formula, symmetry, case, method, density of states within about 0.4 eV of the Fermi level [states/eV per atom]
LaPdGa, P-6m2, "Pt atom occupying a Pd lattice site, 16.7% Pt", WC, 0.753
Ni2Cu4Al9, P-3m1, -, DFT-r2SCAN, 0.212
TaW2MoN4, P-6m2, -, DFT-PBEsol, 0.309
Ca6Mg2O, Fm-3m, "Cl atom occupying an O lattice site, 1 in 4", DFT-r2SCAN, 0.744
LuPd2Si2, I4/mmm, "Cu atom occupying a Pd lattice site, 1 in 10", DFT-r2SCAN, 0.424
Y3PBi2, P-3m1, -, DFT-PBEsol, 0.245
Hf2Zr5C3N4, Cm, -, OFR2, 0.233
TaMo3, P4/mmm, "neutral Ta antisite on the Mo site (next to 8 Mo), 32-atom cell", HSE12, 0.372